Formula  Symmetry  Case  Method  Remark  Result
Al7BN8  Cm, monoclinic  Ti at the B position (Ti_B), chemically ordered alloy  r²SCAN  -  nearest-neighbour Ti–N distance, charge state 0 1.99 Å; distance of the Ti atom from the lattice site, charge 0 0.24 Å; nearest-neighbour Ti–N distance, charge state -1 2.12 Å; distance of the Ti atom from the lattice site, charge -1 0.33 Å
α-Si3N4  P31c  interstitial Ti  DD-RSH-CAM  this charge state isn't settled  nearest-neighbour Ti–N distance, charge state +3 2.21 Å; nearest-neighbour Ti–N distance, charge state +2 2.38 Å; nearest-neighbour Ti–N distance, charge state +1 2.40 Å; nearest-neighbour Ti–N distance, charge state 0 2.37 Å; nearest-neighbour Ti–N distance, charge state -3 2.19 Å; nearest-neighbour Ti–N distance, charge state -4 2.22 Å
wurtzite gallium(III) nitride  P6_3mc, hexagonal  Ti at the Ga position (Ti_Ga)  HSE06  -  nearest-neighbour Ti–N distance, charge state +1 1.91 Å; distance of the Ti atom from the lattice site, charge +1 0.03 Å; nearest-neighbour Ti–N distance, charge state 0 1.97 Å; distance of the Ti atom from the lattice site, charge 0 0.07 Å
GaAl7N8  Cm, monoclinic  Ti at the Al position (Ti_Al), alloy with ordered site occupancy, 4b crystallographic site with 4 adjacent nitrogen atoms, 1.89 Å away on average  r²SCAN  -  nearest-neighbour Ti–N distance, charge state +1 1.92 Å; distance of the Ti atom from the lattice site, charge +1 0.03 Å; nearest-neighbour Ti–N distance, charge state 0 1.96 Å; distance of the Ti atom from the lattice site, charge 0 0.10 Å; nearest-neighbour Ti–N distance, charge state -1 2.06 Å; distance of the Ti atom from the lattice site, charge -1 0.24 Å